Calculated properties

According to r2SCAN, H|Si4|CH3 at +1.5% strain with 17×10¹² electrons per cm² has a Stark shift of the band gap of -47 meV, a gate electrode voltage of 2.10 V and a CET of 1.74 nm.